DFT results

Formula; Symmetry; Case; Theory; Remark; Result; experimental value
niobium disilicide (NbSi2); P3_212, #153; neutral Si antisite on the Nb site (SiNb), 27-atom cell; RPBE; -; D(E) averaged from about 0.4 eV below to about 0.4 eV above EF 0.321 states/eV per atom; -
Ti2AuCu; P4mm, #99; (110) facet, 9.0 Å film; WC; -; electron work function 4.23 eV; -
TiMoTe4; P-6m2, #187; under +1.5% of biaxial strain in the (0001) plane; rev-vdW-DF2; -; D(E) averaged from about 0.4 eV below to about 0.4 eV above EF 0.399 states/eV per atom; -
gallium antimonide (GaSb); -; (100) film, about 11 Å thick, with Bi for the outermost Sb; DFT-LDA; -; electron work function 4.22 eV; -
Ba2GaTaO6; P4/mmm, #123; neutral O vacancy (VO) (next to 1 Ga and 1 Ta), 30-atom cell, from the pure elements; MACE-MPA-0+D3(BJ) (machine-learned potential); -; formation enthalpy 5.74 eV; -
barium zinc oxysulfide (BaZnOS); Cmcm, #63; (100) facet, 5.9 Å film; GGA-PBEsol; -; conduction band minimum below the vacuum level 2.62 eV; -
Pb4SnSe5; R-3m, #166; Sb-for-Se substitution (SbSe) (site 2 of 3), 1 in 20; SevenNet-0 (machine-learned potential); -; energy of substitution 1.30 eV; -
AgCuIn4; I422, #97; (100) facet, 6.8 Å film; r2SCAN meta-GGA; -; "mean nearest-neighbor separation 2.734 Å; z_max − z_min of the slab's atomic positions 5.589 Å; minimum atomic pair distance r_min 2.690 Å"; -
molybdenum digermanide (MoGe2); Pnma, #62; -; GGA-PBE; doubtful: it includes the strain energy of another functional's geometry; formation energy per atom -0.08 eV/atom; -
TaCu; P-6m2, #187; (11-20) facet, 8.4 Å film; PET-MAD-S 1.6 (machine-learned potential); -; surface formation energy 1.89 J m-2; -
stishovite (silica); -; (100) facet, 12.7 Å film; DFT-LDA; -; conduction band minimum below the vacuum level 4.17 eV; SiO2 (amorphous): electron affinity 0.9 eV (300 K, approximate)
TaNb3AsP3; Cm; -; GGA-PBE; -; "lattice parameter along the a axis 11.98 Å; b-axis lattice constant 3.365 Å; c-axis lattice parameter 6.779 Å; mass density 7.946 g/cm³; mean nearest-neighbor separation 2.551 Å; lattice parameter β (conventional cell) 106.4 degrees"; -